First-principles data

At the transition-state theory on r2SCAN+rVV10 with RPBE's prefactor level, a single Co adatom at a B step (with a triangular microfacet) of Co(0001) (remark: this method missed its lab check on barriers; only a scale, as the barrier is under 3 kT) shows an intralayer hop rate per path on the terrace, 25 °C of 6.6e+11 s⁻¹, an intralayer hop rate per path on the terrace, 100 °C of 8.7e+11 s⁻¹, an intralayer hop rate per path on the terrace, 250 °C of 1.2e+12 s⁻¹ and an intralayer hop rate per path on the terrace, 400 °C of 1.4e+12 s⁻¹.
According to transition-state theory on PBEsol with r2SCAN+rVV10's prefactor, an Mo self-adatom at a close-packed step on Mo(110), Ta impurities filling alternate edge positions (remark: the same calculation in r2SCAN+rVV10 missed its lab check on barriers; the added element's arrangement is assumed) has an intralayer hop rate per path on the terrace, 25 °C of 1.4 s⁻¹, an intralayer hop rate per path on the terrace, 100 °C of 400 s⁻¹, an intralayer hop rate per path on the terrace, 250 °C of 240000 s⁻¹ and an intralayer hop rate per path on the terrace, 400 °C of 8.5e+06 s⁻¹.
According to transition-state theory on RPBE with PBEsol's prefactor, a single Al atom adsorbed at an A-type, square-microfaceted step of Ru(0001) (remark: the same calculation in r2SCAN+rVV10 missed its lab check on barriers) has an intralayer hop rate per path on the terrace, 25 °C of 3.1e+09 s⁻¹, an intralayer hop rate per path on the terrace, 100 °C of 1.3e+10 s⁻¹, an intralayer hop rate per path on the terrace, 250 °C of 6.6e+10 s⁻¹ and an intralayer hop rate per path on the terrace, 400 °C of 1.6e+11 s⁻¹.
At the transition-state theory on RPBE with PBEsol's prefactor level, a single Ir adatom at an A step (with a square microfacet), with Mn in every second site of its edge, of Ir(111) (remark: the same calculation in r2SCAN+rVV10 missed its lab check on barriers; the adatom is metastable, as it's lower once it enters or rearranges the surface; the added element's arrangement is assumed) shows an intralayer hop rate per path on the terrace, 25 °C of 220000 s⁻¹, an intralayer hop rate per path on the terrace, 100 °C of 6e+06 s⁻¹, an intralayer hop rate per path on the terrace, 250 °C of 2.5e+08 s⁻¹ and an intralayer hop rate per path on the terrace, 400 °C of 2e+09 s⁻¹.
According to transition-state theory on r2SCAN+rVV10 with PBEsol's prefactor, a single Rh adatom at an A step (with a square microfacet), with Zn in every second site of its edge, of Rh(111) (remark: this method missed its lab check on barriers; the slab's magnetism may be an artefact; the added element's arrangement is assumed; only a scale, as the barrier is under 3 kT) has an intralayer hop rate per path on the terrace, 400 °C of 1.6e+11 s⁻¹.
According to transition-state theory on RPBE with r2SCAN+rVV10's prefactor, a single Cu adatom at an Ag-substituted B-type step of Cu(111), with every second edge atom replaced by Ag (remark: the same calculation in r2SCAN+rVV10 missed its lab check on barriers; the adatom is metastable, as it's lower once it enters or rearranges the surface; the added element's arrangement is assumed; only a scale, as the barrier is under 3 kT) has an intralayer hop rate per path on the terrace, 25 °C of 1.8e+11 s⁻¹, an intralayer hop rate per path on the terrace, 100 °C of 3e+11 s⁻¹, an intralayer hop rate per path on the terrace, 250 °C of 5.1e+11 s⁻¹ and an intralayer hop rate per path on the terrace, 400 °C of 6.9e+11 s⁻¹.
At the transition-state theory on RPBE with r2SCAN+rVV10's prefactor level, a single Co adatom at an A step (with a square microfacet) of Al(111) (remark: the same calculation in r2SCAN+rVV10 missed its lab check on barriers; the adatom is metastable, as it's lower once it enters or rearranges the surface) shows an intralayer hop rate per path on the terrace, 25 °C of 3e+09 s⁻¹, an intralayer hop rate per path on the terrace, 100 °C of 1.2e+10 s⁻¹, an intralayer hop rate per path on the terrace, 250 °C of 6.2e+10 s⁻¹ and an intralayer hop rate per path on the terrace, 400 °C of 1.5e+11 s⁻¹.